First-principles data

[GGA-PBEsol] IrCo3Ru [R3m]: spin polarisation near the Fermi level = -12.74 %, largest spin moment on one atom = 1.524 μB
[GGA-PBEsol] PdFe4Co4Ni [P4mm] (remark: doubtful): spin polarisation near the Fermi level = -52.30 %
[LAK] MoSn2S2Se4 [C2/m] (remark: doubtful): spin polarisation near the Fermi level = 86.85 %
[GGA-PBEsol] CeIrCoSi2 [C2]: spin polarisation near the Fermi level = 12.20 %, largest spin moment on one atom = 0.357 μB